DFT results

Crystal  Symmetry  System  Method  Result
half-Heusler HfCoSb  F-43m  -  r2SCAN+rVV10  bulk modulus K 158 GPa
Li₂BeO₂  I4̄2d  -  r²SCAN  ΔHf -2.39 eV atom⁻¹
HAs₃O₈  P1  -  r2SCAN+D4  D_calc 3.99 g/cc; signed distance to the hull of all other phases (positive above) 29 meV/atom
VSi₄C₅  I4̄  -  r²SCAN  ΔHf -0.10 eV atom⁻¹
Ni3PtN  Pm-3m  (100) surface  r²SCAN  r2SCAN molecular adsorption energy of CO₂ -0.97 eV
Co2Rh  Cmcm  (310) surface  r²SCAN  E_surf 2.20 J m⁻²
CsLi₃Ba₄As₃  P3m1  -  r2SCAN+rVV10  ΔHf -0.95 eV atom⁻¹
TaW₂CoB₃(001) slab  Cmcm  -  r²SCAN  E_surf 3.61 J m⁻²
Ag2HfCl6  R-3  -  HSE06+D3  calculated energy gap 4.55 eV
W2Mo2Si8H  Cmm2  no spin  r²SCAN  ΔHf -0.24 eV atom⁻¹
Fe3Al3Si2  P-1  -  r²SCAN  volume 12.5 Å³ per atom
Hf₂InB₂  P6̄m2  -  r²SCAN  D_calc 11.12 g/cc; signed distance to the hull of all other phases (positive above) -36 meV/atom; cohesive energy (E_coh) 6.28 eV atom⁻¹; DOS at the Fermi level 0.23 per eV per atom
V₉Mn₈Fe₂(112̄0) slab  R3̄m  -  r²SCAN  work function φ 4.52 eV
MgAlTe₂I  I4̄2d  point defect Ge(Al)  the study of a defect in HSE06 (with r2SCAN+rVV10's lattice and size correction)  germanium donor binding energy below the conduction band edge with the HSE06 hybrid functional 1.47 eV; HSE06 acceptor ionisation energy of the defect, measured from the top of the valence band 1.51 eV; ionisation energy of the defect's deepest level with respect to the nearer band edge (HSE06) 1.16 eV
Sr₃SnNb₈O₂₄  C2  -  r²SCAN  bulk modulus K 107 GPa
Ba₃HgNb₂O₉(112̄2) slab  P3̄m1  -  r²SCAN  E_surf 0.86 J m⁻²